Calculations on additional B adatom on Ru(0001) already carrying 23.9 B atoms/nm² (periodic surface cell of 1.59 square nanometres) with rev-vdW-DF2 (remark: the search may have missed a lower arrangement of the layer) yield a q_Bader(ads) of -0.04 e, an adsorption-induced work function change of -0.05 eV and a maximum harmonic vibrational wavenumber of the adsorbate of 757 cm⁻¹. Calculations on SiH₂Cl₂ on unterminated Si(111)-(2×2) adatom/rest-atom surface (undissociated, 0.65 molecules/nm²) with r2SCAN+rVV10 (remark: at best metastable, as a reacted form is lower in r2SCAN+rVV10) yield a total Bader charge summed over the adsorbate atoms, net of nuclear charge of -0.05 e and a VL shift upon adsorption of -0.11 eV. With rev-vdW-DF2, we obtain for HCOOH adsorbed on Ir(211) precovered with 9.1 CO per nm² (1.09 nm² cell) a q_Bader(ads) of 0.10 e, an adsorption-induced work function change of -0.33 eV and a maximum harmonic vibrational wavenumber of the adsorbate of 3313 cm⁻¹. Calculations on the Rh(CH₂CHCH₂)(CO)/Rh(100) adsorption system with rev-vdW-DF2 yield a q_Bader(ads) of -0.33 e, a change in work function due to adsorption of one adsorbate per 1.16 nm² of -0.34 eV and a maximum harmonic vibrational wavenumber of the adsorbate of 3072 cm⁻¹. With rev-vdW-DF2, we obtain for SiCl on Si-terminated tetragonal WSi₂(112) with 12.9 preadsorbed O atoms per nm² (periodic surface cell of 1.24 square nanometres) (remark: the surface itself rearranges; the layer rearranges into a higher form than its reference, and a lower one may exist; an adsorbed state may be short-lived; may include a further rebuilding of the surface) a q_Bader(ads) of -0.02 e, an adsorption-induced work function change of 0.05 eV and a maximum harmonic vibrational wavenumber of the adsorbate of 548 cm⁻¹.